formula, case, functional, remark, result
amorphous SiO2 with 4.1 OH per nm², "reaction O-H* + AlMe2(OiPr) → O-AlMe(OiPr)* + CH4 (AlMe2(OiPr) = isopropoxodimethylaluminium) at a full inhibitor layer of (dimethylamino)trimethylsilane (bound by SiMe3(NMe2) + H* → SiC3H9* + C2H7N; 2.8 per nm²), less one molecule per cell,, 1.45 nm² cell, gas at 10 Pa", transition-state theory on optB88-vdW//r2SCAN+rVV10, not checked against measurements; an unconfirmed saddle; one patch of a glass that a learned potential made; the separated products may be too high; the slab has a lower form; with estimated vibrations, "log₁₀ of the net reaction rate per surface site (s⁻¹) at 150 °C, side reactions ignored 3.5; log₁₀ of the net reaction rate per surface site (s⁻¹) at 250 °C, side reactions ignored 2.3; log₁₀ of the net reaction rate per surface site (s⁻¹) at 350 °C, side reactions ignored 1.5"
amorphous Si3N4 with surface densities of 4.3 NH2 and 4.3 NH per nm², "reaction N-H* + Mo(NtBu)2(NMe2)2 → N-Mo(NtBu)(NHtBu)(NMe2)2* (Mo(NtBu)2(NMe2)2 = bis(tert-butylimido)bis(dimethylamido)molybdenum), 2.33 nm² slab cell, gas phase at 10 Pa", transition-state theory on ωB97M-V//r2SCAN+rVV10, "r2SCAN+rVV10 missed its lab check on sticking probabilities; a lower path may exist; its edge-sharing tetrahedra may be unusually reactive; one patch of a glass that a learned potential made; the product can fall back, so it assumes a further step that takes 1 s; the slab has a lower form; with estimated vibrations", "log₁₀ of the net reaction rate per surface site (s⁻¹) at 150 °C, side reactions ignored -11.2; log₁₀ of the net reaction rate per surface site (s⁻¹) at 250 °C, side reactions ignored -11.7; log₁₀ of the net reaction rate per surface site (s⁻¹) at 350 °C, side reactions ignored -12.7; log₁₀ of the net reaction rate per surface site (s⁻¹) at 450 °C, side reactions ignored -13.5"
amorphous Al2O3 with 7.2 OH/nm², "reaction O-[C3H7Cl2Si]* + MoO2Cl2 → O-MoOCl2(O[C3H7Cl2Si])* at a full inhibitor layer of trichloro(propyl)silane (bound by Si(nPr)Cl3 + H* → SiC3H7Cl2* + HCl; 2.7 per nm²), less one molecule per cell,, 1.11 nm² slab cell, gas phase at 10 Pa", transition-state theory on HSE06-D3(BJ)//r2SCAN+rVV10, "not checked against measurements; from a constrained structure, not a true saddle; one patch of a glass that a learned potential made; the product can fall back, so it assumes a further step that takes 1 s; the slab has a lower form; with estimated vibrations", "log₁₀ of the net reaction rate per surface site (s⁻¹) at 250 °C, side reactions ignored -4.3; log₁₀ of the net reaction rate per surface site (s⁻¹) at 400 °C, side reactions ignored -6.6; log₁₀ of the net reaction rate per surface site (s⁻¹) at 550 °C, side reactions ignored -8.0"
clean TiN (100) facet, "reaction [C5H4N]* + Mo(NtBu)2(NMe2)2 → NMe2* + [C5H4N]Mo(NtBu)2(NMe2)* (Mo(NtBu)2(NMe2)2 = bis(tert-butylimido)bis(dimethylamido)molybdenum) at a full inhibitor layer of pyridine (bound by pyridine → C5H4N* + ½ H2; 4.5 per nm²), less one molecule per cell,, 1.78 nm² slab cell, gas phase at 10 Pa", transition-state theory on optB88-vdW//r2SCAN+rVV10, "not checked against measurements; from a constrained structure, not a true saddle; the final products' energy is unknown; with estimated vibrations", "log₁₀ of the net reaction rate per surface site (s⁻¹) at 150 °C, side reactions ignored -45.0; log₁₀ of the net reaction rate per surface site (s⁻¹) at 250 °C, side reactions ignored -37.8; log₁₀ of the net reaction rate per surface site (s⁻¹) at 350 °C, side reactions ignored -32.9"
amorphous HfO2 with 6.7 OH/nm², "reaction O-[C5H13O2Si]* + Hf(OtBu)4 → O-Hf(OtBu)3* + [C5H13O2Si]OtBu* (Hf(OtBu)4 = tetrakis(tert-butoxo)hafnium) at a full inhibitor layer of trimethoxy(propyl)silane (bound by Si(nPr)(OMe)3 + H* → SiC5H13O2* + CH4O; 2.5 per nm²), less one molecule per cell,, 1.19 nm² slab cell, gas phase at 10 Pa", transition-state theory on ωB97M-V//r2SCAN+rVV10, "not checked against measurements; an unconfirmed saddle; crowded by its periodic images; one patch of a glass that a learned potential made; the product can fall back, so it assumes a further step that takes 1 s; with estimated vibrations", "log₁₀ of the net reaction rate per surface site (s⁻¹) at 150 °C, side reactions ignored -19.8; log₁₀ of the net reaction rate per surface site (s⁻¹) at 250 °C, side reactions ignored -20.1; log₁₀ of the net reaction rate per surface site (s⁻¹) at 350 °C, side reactions ignored -20.3"
bare Ru(0001) surface, "reaction HfCp(NMe2)3 → Hf(C5H5)(NMe2)2* + NMe2* (HfCp(NMe2)3 = (cyclopentadienyl)tris(dimethylamido)hafnium) at a full inhibitor layer of methanethiol (bound by MeSH → CH3S* + ½ H2; 6.3 per nm²), 1.57 nm² slab cell, gas phase at 10 Pa", transition-state theory on optB88-vdW//r2SCAN+rVV10, "not checked against measurements; from a constrained structure, not a true saddle; the final products' energy is unknown; with estimated vibrations", "log₁₀ of the net reaction rate per surface site (s⁻¹) at 150 °C, side reactions ignored -44.0; log₁₀ of the net reaction rate per surface site (s⁻¹) at 250 °C, side reactions ignored -37.0; log₁₀ of the net reaction rate per surface site (s⁻¹) at 350 °C, side reactions ignored -32.1"
bare W(110), "reaction [C4H10O3P]H* + MoCl5 → [C4H10O3P]MoCl4* + HCl at a full inhibitor layer of butylphosphonic acid (bound by BuPO3H2 → PC4H10O3* + ½ H2; 5.4 per nm²), 1.48 nm² cell, gas at 10 Pa", transition-state theory on rev-vdW-DF2//r2SCAN+rVV10, "not checked against measurements; each molecule is taken to wait as the bound ion; from a constrained structure, not a true saddle; the adsorbed precursor is ionized, so this holds only at about one per cell; with estimated vibrations", "log₁₀ of the net reaction rate per surface site (s⁻¹) at 250 °C, side reactions ignored -15.1; log₁₀ of the net reaction rate per surface site (s⁻¹) at 400 °C, side reactions ignored -10.2; log₁₀ of the net reaction rate per surface site (s⁻¹) at 550 °C, side reactions ignored -8.6"